First-principles data

* WSeTe (P-3m1): MACE-MPA-0 (machine-learned potential) (remark: doubtful: it includes the strain energy of another functional's geometry) energy of formation -0.30 eV per atom
* Ge3N8Si3 (Pm, monoclinic): PET-OMat-S (machine-learned potential) energy of formation -0.62 eV per atom
* GeMn2SiV2 (P4mm, tetragonal): DFT (PBE) (remark: not the ground state; doubtful: it includes the strain energy of another functional's geometry) energy of formation -0.23 eV per atom
* Ce-Cu-Sn compound CeCuSn (P63mc, hexagonal): r2SCAN meta-GGA (remark: doubtful: it includes the strain energy of another functional's geometry) energy of formation -0.52 eV per atom
* RbLiS (P4/nmm): DFT (PBEsol) energy of formation -1.24 eV per atom
* Cu5ZnO6 (Amm2): r2SCAN meta-GGA energy of formation -0.73 eV per atom
* In-Sn compound InSn (P63/mmc, hexagonal): r2SCAN meta-GGA (remark: doubtful: it includes the strain energy of another functional's geometry) energy of formation 0.12 eV per atom
* SrAl2ZrO6 (R32): DFT (PBE) energy of formation -3.00 eV per atom
* MgZn5O6 (magnesium zinc oxide) (Cm, monoclinic): DFT (PBE) energy of formation -1.64 eV per atom
* MnNiSb2S6 (C2): DFT-LDA (remark: doubtful: it includes the strain energy of another functional's geometry) energy of formation -0.31 eV per atom
* ε-FeSi-type nickel monosilicide: DFT (PBEsol) energy of formation -0.49 eV per atom [experiment: NiSi (Pnma): formation enthalpy -89.6 kJ/mol (298 K)]
* K2AuYCl6 (potassium gold yttrium chloride) (Fm-3m, cubic): DFT (PBEsol) energy of formation -1.67 eV per atom
* Ba2TiMnO6 (barium titanium manganese oxide) (P4/mmm, tetragonal): BLYP (remark: not the ground state; doubtful: it includes the strain energy of another functional's geometry) energy of formation -2.86 eV per atom
* HfMoSeTe3 (P3m1, trigonal): rev-vdW-DF2 energy of formation -0.57 eV per atom
* LaLuAl2O6 (P4/mmm): DFT (PBE) energy of formation -3.22 eV per atom
* NbZrO4 (niobium zirconium oxide) (Pmn21, orthorhombic): SevenNet-l3i5 (machine-learned potential) energy of formation -2.81 eV per atom
* L12 LuPt3 (Pm-3m, cubic): PET-OMat-S (machine-learned potential) energy of formation -1.09 eV per atom
* Pb2STe (P4/mmm, tetragonal): DFT (PBEsol) energy of formation -0.37 eV per atom
* Ag5As (silver arsenide) (R32, rhombohedral): DFT (PBE) (remark: doubtful: it includes the strain energy of another functional's geometry) energy of formation 0.08 eV per atom
* RuIr2NiSi8 (ruthenium iridium nickel silicide) (Cm, monoclinic): DFT (PBE) energy of formation -0.41 eV per atom
* W2MoVS8 (tungsten molybdenum vanadium sulfide) (Pmm2, orthorhombic): PBE+D3(BJ) energy of formation -0.97 eV per atom
* GeSiW (I4mm, tetragonal): PET-OMat-S (machine-learned potential) energy of formation -0.10 eV per atom
* GeIrNiSi (P21/m, monoclinic): DFT (PBEsol) (remark: doubtful: it includes the strain energy of another functional's geometry) energy of formation -0.51 eV per atom
* RuCo3Si4 (ruthenium cobalt silicide) (R3, rhombohedral): DFT-LDA (remark: doubtful: it includes the strain energy of another functional's geometry) energy of formation -0.69 eV per atom